First-principles data

crystal; symmetry; system; functional; remark; result
cubic MgScCu4; F-43m, No. 216; neutral Sc-on-Mg antisite defect, 48-atom simulation cell, with respect to the elemental phases; r2SCAN; -; defect formation energy 0.21 eV
rhombohedral V3W3Ge2; R32, No. 155; (10-10) surface plane, 7.9 Å slab; vdW-DF3-opt2; doubtful: it includes the strain energy of another functional's geometry; surface energy 2.86 J/m2
tetragonal ordered In0.8Ga0.2P0.8As0.2; I-4m2, No. 119; -; r2SCAN; -; hole mass (harmonic mean over directions) 0.163 m_e
monoclinic La3LuTe2SeS; Pm, No. 6; -; PBEsol; -; "density of states within about 0.4 eV of the Fermi level 0.500 states/eV per atom; shear modulus (Hill average) 33.20 GPa; Young's modulus (Hill average) 86.41 GPa; highest zone-centre vibration of the computed cell 291.4 cm⁻¹; energy of mixing from La4Te2SeS and Lu4Te2SeS in the P2/m structure 10.39 meV/atom; Poisson's ratio (Hill average) 0.301"
tetragonal Mn2CoZn; P4mm, No. 99; (110) surface plane, 6.0 Å slab; v2-sregTM; -; net moment 1.49 μB/atom
tetragonal SrLa3Zn2; P4/mmm, No. 123; (101) surface plane, 7.2 Å slab; PBEsol; doubtful; density of states within about 0.2 eV of the Fermi level 1.548 states/eV per atom
Ta3CrAl2C2; P3m1; -; SCAN; -; density of states within about 0.4 eV of the Fermi level 0.409 states/eV per atom
rhombohedral Pd3Au2In2Sn; R3m, No. 160; (11-20) surface plane, 8.8 Å slab; r2SCAN; -; work function 4.45 eV